chalcopyrite magnesium silicon arsenide (#122), temperature: 300, mass of: Mg, mass: 63.5 | Boltzmann equation in r2SCAN, with Mg's mass set to 63.5 | mean lattice thermal conductivity at 300 K by the Boltzmann equation in r2SCAN, with one element's mass changed: 13.37 W/(m K) | lattice thermal conductivity in its best direction at 300 K by the Boltzmann equation in r2SCAN, with one element's mass changed: 13.77 W/(m K) | lattice thermal conductivity in its worst direction at 300 K by the Boltzmann equation in r2SCAN, with one element's mass changed: 12.57 W/(m K) | ratio of the best direction's lattice thermal conductivity to the worst's at 300 K by the Boltzmann equation in r2SCAN, with one element's mass changed: 1.10 | mean lattice thermal conductivity with one isotope of each element at 300 K by the Boltzmann equation in r2SCAN, with one element's mass changed: 13.74 W/(m K) | mean width of the phonons, as a share of their frequency, at 300 K by the Boltzmann equation in r2SCAN, with one element's mass changed: 0.63 %
InTe (P63/mmc), temperature: 300, mass of: In, mass: 27.0 | Boltzmann equation in r2SCAN+rVV10, with In's mass set to 27 | mean lattice thermal conductivity at 300 K by the Boltzmann equation in r2SCAN, with one element's mass changed: 8.60 W/(m K) | lattice thermal conductivity in its best direction at 300 K by the Boltzmann equation in r2SCAN, with one element's mass changed: 12.10 W/(m K) | lattice thermal conductivity in its worst direction at 300 K by the Boltzmann equation in r2SCAN, with one element's mass changed: 1.60 W/(m K) | ratio of the best direction's lattice thermal conductivity to the worst's at 300 K by the Boltzmann equation in r2SCAN, with one element's mass changed: 7.56 | mean lattice thermal conductivity with one isotope of each element at 300 K by the Boltzmann equation in r2SCAN, with one element's mass changed: 9.25 W/(m K) | mean width of the phonons, as a share of their frequency, at 300 K by the Boltzmann equation in r2SCAN, with one element's mass changed: 0.90 %
Cd3ZnTe4 (#121), temperature: 300, mass of: Cd, mass: 200.6 | Boltzmann equation in r2SCAN+rVV10, with Cd's mass set to 200.6 | mean lattice thermal conductivity at 300 K by the Boltzmann equation in r2SCAN, with one element's mass changed: 3.35 W/(m K) | lattice thermal conductivity in its best direction at 300 K by the Boltzmann equation in r2SCAN, with one element's mass changed: 3.47 W/(m K) | lattice thermal conductivity in its worst direction at 300 K by the Boltzmann equation in r2SCAN, with one element's mass changed: 3.11 W/(m K) | ratio of the best direction's lattice thermal conductivity to the worst's at 300 K by the Boltzmann equation in r2SCAN, with one element's mass changed: 1.12 | mean lattice thermal conductivity with one isotope of each element at 300 K by the Boltzmann equation in r2SCAN, with one element's mass changed: 3.38 W/(m K) | mean width of the phonons, as a share of their frequency, at 300 K by the Boltzmann equation in r2SCAN, with one element's mass changed: 2.54 %
PdTeIBr (#2), temperature: 300, mass of: Br, mass: 35.5 | Boltzmann equation in r2SCAN+rVV10, with Br's mass set to 35.5 | mean lattice thermal conductivity at 300 K by the Boltzmann equation in r2SCAN, with one element's mass changed: 1.87 W/(m K) | lattice thermal conductivity in its best direction at 300 K by the Boltzmann equation in r2SCAN, with one element's mass changed: 3.02 W/(m K) | lattice thermal conductivity in its worst direction at 300 K by the Boltzmann equation in r2SCAN, with one element's mass changed: 0.71 W/(m K) | ratio of the best direction's lattice thermal conductivity to the worst's at 300 K by the Boltzmann equation in r2SCAN, with one element's mass changed: 4.25 | mean lattice thermal conductivity with one isotope of each element at 300 K by the Boltzmann equation in r2SCAN, with one element's mass changed: 1.88 W/(m K) | mean width of the phonons, as a share of their frequency, at 300 K by the Boltzmann equation in r2SCAN, with one element's mass changed: 2.00 %
MgZn2Se3 (#9), temperature: 300, mass of: Mg, mass: 65.4 | Boltzmann equation in r2SCAN+rVV10, with Mg's mass set to 65.4 | mean lattice thermal conductivity at 300 K by the Boltzmann equation in r2SCAN, with one element's mass changed: 12.00 W/(m K) | lattice thermal conductivity in its best direction at 300 K by the Boltzmann equation in r2SCAN, with one element's mass changed: 12.69 W/(m K) | lattice thermal conductivity in its worst direction at 300 K by the Boltzmann equation in r2SCAN, with one element's mass changed: 11.51 W/(m K) | ratio of the best direction's lattice thermal conductivity to the worst's at 300 K by the Boltzmann equation in r2SCAN, with one element's mass changed: 1.10 | mean lattice thermal conductivity with one isotope of each element at 300 K by the Boltzmann equation in r2SCAN, with one element's mass changed: 12.42 W/(m K) | mean width of the phonons, as a share of their frequency, at 300 K by the Boltzmann equation in r2SCAN, with one element's mass changed: 1.05 %
wurtzite magnesium selenide, temperature: 300, mass of: Mg, mass: 63.5 | Boltzmann equation in r2SCAN, with Mg's mass set to 63.5 | mean lattice thermal conductivity at 300 K by the Boltzmann equation in r2SCAN, with one element's mass changed: 17.27 W/(m K) | lattice thermal conductivity in its best direction at 300 K by the Boltzmann equation in r2SCAN, with one element's mass changed: 17.66 W/(m K) | lattice thermal conductivity in its worst direction at 300 K by the Boltzmann equation in r2SCAN, with one element's mass changed: 17.08 W/(m K) | ratio of the best direction's lattice thermal conductivity to the worst's at 300 K by the Boltzmann equation in r2SCAN, with one element's mass changed: 1.03 | mean lattice thermal conductivity with one isotope of each element at 300 K by the Boltzmann equation in r2SCAN, with one element's mass changed: 18.40 W/(m K) | mean width of the phonons, as a share of their frequency, at 300 K by the Boltzmann equation in r2SCAN, with one element's mass changed: 0.79 %
Be2SnSiSb4 (#82), temperature: 300, mass of: Sb, mass: 74.9 | Boltzmann equation in r2SCAN, with Sb's mass set to 74.9 | mean lattice thermal conductivity at 300 K by the Boltzmann equation in r2SCAN, with one element's mass changed: 25.38 W/(m K) | lattice thermal conductivity in its best direction at 300 K by the Boltzmann equation in r2SCAN, with one element's mass changed: 27.80 W/(m K) | lattice thermal conductivity in its worst direction at 300 K by the Boltzmann equation in r2SCAN, with one element's mass changed: 20.54 W/(m K) | ratio of the best direction's lattice thermal conductivity to the worst's at 300 K by the Boltzmann equation in r2SCAN, with one element's mass changed: 1.35 | mean lattice thermal conductivity with one isotope of each element at 300 K by the Boltzmann equation in r2SCAN, with one element's mass changed: 27.29 W/(m K) | mean width of the phonons, as a share of their frequency, at 300 K by the Boltzmann equation in r2SCAN, with one element's mass changed: 0.36 %
chalcopyrite copper aluminium disulphide, temperature: 300, mass of: Cu, mass: 27.0 | Boltzmann equation in r2SCAN, with Cu's mass set to 27 | mean lattice thermal conductivity at 300 K by the Boltzmann equation in r2SCAN, with one element's mass changed: 12.91 W/(m K) | lattice thermal conductivity in its best direction at 300 K by the Boltzmann equation in r2SCAN, with one element's mass changed: 13.44 W/(m K) | lattice thermal conductivity in its worst direction at 300 K by the Boltzmann equation in r2SCAN, with one element's mass changed: 12.64 W/(m K) | ratio of the best direction's lattice thermal conductivity to the worst's at 300 K by the Boltzmann equation in r2SCAN, with one element's mass changed: 1.06 | mean lattice thermal conductivity with one isotope of each element at 300 K by the Boltzmann equation in r2SCAN, with one element's mass changed: 12.95 W/(m K) | mean width of the phonons, as a share of their frequency, at 300 K by the Boltzmann equation in r2SCAN, with one element's mass changed: 1.80 %
BiCdO3 (#146), temperature: 300, mass of: Cd, mass: 65.4 | Boltzmann equation in r2SCAN, with Cd's mass set to 65.4 | mean lattice thermal conductivity at 300 K by the Boltzmann equation in r2SCAN, with one element's mass changed: 2.84 W/(m K) | lattice thermal conductivity in its best direction at 300 K by the Boltzmann equation in r2SCAN, with one element's mass changed: 3.05 W/(m K) | lattice thermal conductivity in its worst direction at 300 K by the Boltzmann equation in r2SCAN, with one element's mass changed: 2.40 W/(m K) | ratio of the best direction's lattice thermal conductivity to the worst's at 300 K by the Boltzmann equation in r2SCAN, with one element's mass changed: 1.27 | mean lattice thermal conductivity with one isotope of each element at 300 K by the Boltzmann equation in r2SCAN, with one element's mass changed: 2.84 W/(m K) | mean width of the phonons, as a share of their frequency, at 300 K by the Boltzmann equation in r2SCAN, with one element's mass changed: 4.50 %
langasite-type strontium niobium gallium silicate, temperature: 300, mass of: Sr, mass: 137.3 | Boltzmann equation in r2SCAN, with Sr's mass set to 137.3 | mean lattice thermal conductivity at 300 K by the Boltzmann equation in r2SCAN, with one element's mass changed: 1.59 W/(m K) | lattice thermal conductivity in its best direction at 300 K by the Boltzmann equation in r2SCAN, with one element's mass changed: 2.02 W/(m K) | lattice thermal conductivity in its worst direction at 300 K by the Boltzmann equation in r2SCAN, with one element's mass changed: 1.37 W/(m K) | ratio of the best direction's lattice thermal conductivity to the worst's at 300 K by the Boltzmann equation in r2SCAN, with one element's mass changed: 1.47 | mean lattice thermal conductivity with one isotope of each element at 300 K by the Boltzmann equation in r2SCAN, with one element's mass changed: 1.60 W/(m K) | mean width of the phonons, as a share of their frequency, at 300 K by the Boltzmann equation in r2SCAN, with one element's mass changed: 3.12 %
TlPt2S3 (#164), temperature: 300, mass of: S, mass: 79.0 | Boltzmann equation in r2SCAN, with S's mass set to 79 | mean lattice thermal conductivity at 300 K by the Boltzmann equation in r2SCAN, with one element's mass changed: 2.21 W/(m K) | lattice thermal conductivity in its best direction at 300 K by the Boltzmann equation in r2SCAN, with one element's mass changed: 3.14 W/(m K) | lattice thermal conductivity in its worst direction at 300 K by the Boltzmann equation in r2SCAN, with one element's mass changed: 0.33 W/(m K) | ratio of the best direction's lattice thermal conductivity to the worst's at 300 K by the Boltzmann equation in r2SCAN, with one element's mass changed: 9.39 | mean lattice thermal conductivity with one isotope of each element at 300 K by the Boltzmann equation in r2SCAN, with one element's mass changed: 2.25 W/(m K) | mean width of the phonons, as a share of their frequency, at 300 K by the Boltzmann equation in r2SCAN, with one element's mass changed: 1.66 %
Ca4SiO6 (#167), temperature: 300, mass of: Si, mass: 106.4 | Boltzmann equation in r2SCAN, with Si's mass set to 106.4 | mean lattice thermal conductivity at 300 K by the Boltzmann equation in r2SCAN, with one element's mass changed: 5.42 W/(m K) | lattice thermal conductivity in its best direction at 300 K by the Boltzmann equation in r2SCAN, with one element's mass changed: 6.15 W/(m K) | lattice thermal conductivity in its worst direction at 300 K by the Boltzmann equation in r2SCAN, with one element's mass changed: 5.06 W/(m K) | ratio of the best direction's lattice thermal conductivity to the worst's at 300 K by the Boltzmann equation in r2SCAN, with one element's mass changed: 1.21 | mean lattice thermal conductivity with one isotope of each element at 300 K by the Boltzmann equation in r2SCAN, with one element's mass changed: 5.46 W/(m K) | mean width of the phonons, as a share of their frequency, at 300 K by the Boltzmann equation in r2SCAN, with one element's mass changed: 2.15 %
HgIn4As4Se (R3m), temperature: 300, mass of: Hg, mass: 112.4 | Boltzmann equation in r2SCAN+rVV10, with Hg's mass set to 112.4 (remark: without scattering by electrons) | mean lattice thermal conductivity at 300 K by the Boltzmann equation in r2SCAN, with one element's mass changed: 3.12 W/(m K) | lattice thermal conductivity in its best direction at 300 K by the Boltzmann equation in r2SCAN, with one element's mass changed: 3.88 W/(m K) | lattice thermal conductivity in its worst direction at 300 K by the Boltzmann equation in r2SCAN, with one element's mass changed: 1.59 W/(m K) | ratio of the best direction's lattice thermal conductivity to the worst's at 300 K by the Boltzmann equation in r2SCAN, with one element's mass changed: 2.44 | mean lattice thermal conductivity with one isotope of each element at 300 K by the Boltzmann equation in r2SCAN, with one element's mass changed: 3.12 W/(m K) | lattice thermal conductivity along a at 300 K by the Boltzmann equation in r2SCAN, with one element's mass changed: 3.88 W/(m K)
HgCd4S5 (#160), temperature: 300, mass of: Hg, mass: 112.4 | Boltzmann equation in r2SCAN+rVV10, with Hg's mass set to 112.4 | mean lattice thermal conductivity at 300 K by the Boltzmann equation in r2SCAN, with one element's mass changed: 2.43 W/(m K) | lattice thermal conductivity in its best direction at 300 K by the Boltzmann equation in r2SCAN, with one element's mass changed: 2.75 W/(m K) | lattice thermal conductivity in its worst direction at 300 K by the Boltzmann equation in r2SCAN, with one element's mass changed: 1.79 W/(m K) | ratio of the best direction's lattice thermal conductivity to the worst's at 300 K by the Boltzmann equation in r2SCAN, with one element's mass changed: 1.54 | mean lattice thermal conductivity with one isotope of each element at 300 K by the Boltzmann equation in r2SCAN, with one element's mass changed: 2.47 W/(m K) | mean width of the phonons, as a share of their frequency, at 300 K by the Boltzmann equation in r2SCAN, with one element's mass changed: 3.59 %
NaSb3O4Cl2 (#38), temperature: 300, mass of: Cl, mass: 127.0 | Boltzmann equation in r2SCAN+rVV10, with Cl's mass set to 127 | mean lattice thermal conductivity at 300 K by the Boltzmann equation in r2SCAN, with one element's mass changed: 2.49 W/(m K) | lattice thermal conductivity in its best direction at 300 K by the Boltzmann equation in r2SCAN, with one element's mass changed: 3.12 W/(m K) | lattice thermal conductivity in its worst direction at 300 K by the Boltzmann equation in r2SCAN, with one element's mass changed: 1.28 W/(m K) | ratio of the best direction's lattice thermal conductivity to the worst's at 300 K by the Boltzmann equation in r2SCAN, with one element's mass changed: 2.44 | mean lattice thermal conductivity with one isotope of each element at 300 K by the Boltzmann equation in r2SCAN, with one element's mass changed: 2.53 W/(m K) | mean width of the phonons, as a share of their frequency, at 300 K by the Boltzmann equation in r2SCAN, with one element's mass changed: 4.00 %
MgHgTe2 (#160), temperature: 300, mass of: Mg, mass: 200.6 | Boltzmann equation in r2SCAN, with Mg's mass set to 200.6 | mean lattice thermal conductivity at 300 K by the Boltzmann equation in r2SCAN, with one element's mass changed: 1.72 W/(m K) | lattice thermal conductivity in its best direction at 300 K by the Boltzmann equation in r2SCAN, with one element's mass changed: 1.77 W/(m K) | lattice thermal conductivity in its worst direction at 300 K by the Boltzmann equation in r2SCAN, with one element's mass changed: 1.62 W/(m K) | ratio of the best direction's lattice thermal conductivity to the worst's at 300 K by the Boltzmann equation in r2SCAN, with one element's mass changed: 1.09 | mean lattice thermal conductivity with one isotope of each element at 300 K by the Boltzmann equation in r2SCAN, with one element's mass changed: 1.75 W/(m K) | mean width of the phonons, as a share of their frequency, at 300 K by the Boltzmann equation in r2SCAN, with one element's mass changed: 4.30 %
Cs2Mg3Te4 (#72), temperature: 300, mass of: Mg, mass: 112.4 | Boltzmann equation in r2SCAN+rVV10, with Mg's mass set to 112.4 | mean lattice thermal conductivity at 300 K by the Boltzmann equation in r2SCAN, with one element's mass changed: 0.74 W/(m K) | lattice thermal conductivity in its best direction at 300 K by the Boltzmann equation in r2SCAN, with one element's mass changed: 0.88 W/(m K) | lattice thermal conductivity in its worst direction at 300 K by the Boltzmann equation in r2SCAN, with one element's mass changed: 0.56 W/(m K) | ratio of the best direction's lattice thermal conductivity to the worst's at 300 K by the Boltzmann equation in r2SCAN, with one element's mass changed: 1.57 | mean lattice thermal conductivity with one isotope of each element at 300 K by the Boltzmann equation in r2SCAN, with one element's mass changed: 0.75 W/(m K) | mean width of the phonons, as a share of their frequency, at 300 K by the Boltzmann equation in r2SCAN, with one element's mass changed: 2.05 %
Sc2SiTe (#166), temperature: 300, mass of: Te, mass: 28.1 | Boltzmann equation in r2SCAN+rVV10, with Te's mass set to 28.1 (remark: without scattering by electrons; metallic, and in good metals electrons carry most of the heat; the lattice part leaves out scattering by electrons, so may be too high) | mean lattice thermal conductivity at 300 K by the Boltzmann equation in r2SCAN, with one element's mass changed: 21.60 W/(m K) | lattice thermal conductivity in its best direction at 300 K by the Boltzmann equation in r2SCAN, with one element's mass changed: 22.19 W/(m K) | lattice thermal conductivity in its worst direction at 300 K by the Boltzmann equation in r2SCAN, with one element's mass changed: 20.43 W/(m K) | ratio of the best direction's lattice thermal conductivity to the worst's at 300 K by the Boltzmann equation in r2SCAN, with one element's mass changed: 1.09 | mean lattice thermal conductivity with one isotope of each element at 300 K by the Boltzmann equation in r2SCAN, with one element's mass changed: 21.80 W/(m K) | lattice thermal conductivity along a at 300 K by the Boltzmann equation in r2SCAN, with one element's mass changed: 22.19 W/(m K)
wurtzite-derived Mg2SbN3 (Cmc21), temperature: 300, mass of: Sb, mass: 31.0 | Boltzmann equation in r2SCAN, with Sb's mass set to 31 | mean lattice thermal conductivity at 300 K by the Boltzmann equation in r2SCAN, with one element's mass changed: 63.78 W/(m K) | lattice thermal conductivity in its best direction at 300 K by the Boltzmann equation in r2SCAN, with one element's mass changed: 72.00 W/(m K) | lattice thermal conductivity in its worst direction at 300 K by the Boltzmann equation in r2SCAN, with one element's mass changed: 56.78 W/(m K) | ratio of the best direction's lattice thermal conductivity to the worst's at 300 K by the Boltzmann equation in r2SCAN, with one element's mass changed: 1.27 | mean lattice thermal conductivity with one isotope of each element at 300 K by the Boltzmann equation in r2SCAN, with one element's mass changed: 67.86 W/(m K) | mean width of the phonons, as a share of their frequency, at 300 K by the Boltzmann equation in r2SCAN, with one element's mass changed: 0.42 %
Cu6TaNbS8 (#115), temperature: 300, mass of: Ta, mass: 92.9 | Boltzmann equation in r2SCAN, with Ta's mass set to 92.9 | mean lattice thermal conductivity at 300 K by the Boltzmann equation in r2SCAN, with one element's mass changed: 4.23 W/(m K) | lattice thermal conductivity in its best direction at 300 K by the Boltzmann equation in r2SCAN, with one element's mass changed: 4.27 W/(m K) | lattice thermal conductivity in its worst direction at 300 K by the Boltzmann equation in r2SCAN, with one element's mass changed: 4.14 W/(m K) | ratio of the best direction's lattice thermal conductivity to the worst's at 300 K by the Boltzmann equation in r2SCAN, with one element's mass changed: 1.03 | mean lattice thermal conductivity with one isotope of each element at 300 K by the Boltzmann equation in r2SCAN, with one element's mass changed: 4.26 W/(m K) | mean width of the phonons, as a share of their frequency, at 300 K by the Boltzmann equation in r2SCAN, with one element's mass changed: 2.33 %
Li2EuGeS4 (#121), temperature: 300, mass of: S, mass: 79.0 | Boltzmann equation in r2SCAN, with S's mass set to 79 (remark: without scattering by spins) | mean lattice thermal conductivity at 300 K by the Boltzmann equation in r2SCAN, with one element's mass changed: 2.52 W/(m K) | lattice thermal conductivity in its best direction at 300 K by the Boltzmann equation in r2SCAN, with one element's mass changed: 2.75 W/(m K) | lattice thermal conductivity in its worst direction at 300 K by the Boltzmann equation in r2SCAN, with one element's mass changed: 2.07 W/(m K) | ratio of the best direction's lattice thermal conductivity to the worst's at 300 K by the Boltzmann equation in r2SCAN, with one element's mass changed: 1.33 | mean lattice thermal conductivity with one isotope of each element at 300 K by the Boltzmann equation in r2SCAN, with one element's mass changed: 2.57 W/(m K) | lattice thermal conductivity along a at 300 K by the Boltzmann equation in r2SCAN, with one element's mass changed: 2.75 W/(m K)
Ca2P2Se6 (#14), temperature: 300, mass of: Ca, mass: 207.2 | Boltzmann equation in r2SCAN+rVV10, with Ca's mass set to 207.2 | mean lattice thermal conductivity at 300 K by the Boltzmann equation in r2SCAN, with one element's mass changed: 0.73 W/(m K) | lattice thermal conductivity in its best direction at 300 K by the Boltzmann equation in r2SCAN, with one element's mass changed: 0.78 W/(m K) | lattice thermal conductivity in its worst direction at 300 K by the Boltzmann equation in r2SCAN, with one element's mass changed: 0.66 W/(m K) | ratio of the best direction's lattice thermal conductivity to the worst's at 300 K by the Boltzmann equation in r2SCAN, with one element's mass changed: 1.18 | mean lattice thermal conductivity with one isotope of each element at 300 K by the Boltzmann equation in r2SCAN, with one element's mass changed: 0.74 W/(m K) | mean width of the phonons, as a share of their frequency, at 300 K by the Boltzmann equation in r2SCAN, with one element's mass changed: 2.85 %
Mg2ZnO3 (#164), temperature: 300, mass of: Zn, mass: 24.3 | Boltzmann equation in r2SCAN+rVV10, with Zn's mass set to 24.3 | mean lattice thermal conductivity at 300 K by the Boltzmann equation in r2SCAN, with one element's mass changed: 26.23 W/(m K) | lattice thermal conductivity in its best direction at 300 K by the Boltzmann equation in r2SCAN, with one element's mass changed: 27.86 W/(m K) | lattice thermal conductivity in its worst direction at 300 K by the Boltzmann equation in r2SCAN, with one element's mass changed: 22.96 W/(m K) | ratio of the best direction's lattice thermal conductivity to the worst's at 300 K by the Boltzmann equation in r2SCAN, with one element's mass changed: 1.21 | mean lattice thermal conductivity with one isotope of each element at 300 K by the Boltzmann equation in r2SCAN, with one element's mass changed: 27.86 W/(m K) | mean width of the phonons, as a share of their frequency, at 300 K by the Boltzmann equation in r2SCAN, with one element's mass changed: 1.21 %
Cd2ZnTe3 (Imm2), temperature: 300, grain: 50, mass of: Cd, mass: 200.6 | Boltzmann equation in r2SCAN, with Cd's mass set to 200.6 | mean lattice thermal conductivity at 300 K by the Boltzmann equation in r2SCAN, with one element's mass changed: 3.64 W/(m K) | lattice thermal conductivity in its best direction at 300 K by the Boltzmann equation in r2SCAN, with one element's mass changed: 3.99 W/(m K) | lattice thermal conductivity in its worst direction at 300 K by the Boltzmann equation in r2SCAN, with one element's mass changed: 3.36 W/(m K) | ratio of the best direction's lattice thermal conductivity to the worst's at 300 K by the Boltzmann equation in r2SCAN, with one element's mass changed: 1.19 | mean lattice thermal conductivity with one isotope of each element at 300 K by the Boltzmann equation in r2SCAN, with one element's mass changed: 3.69 W/(m K) | mean width of the phonons, as a share of their frequency, at 300 K by the Boltzmann equation in r2SCAN, with one element's mass changed: 2.26 %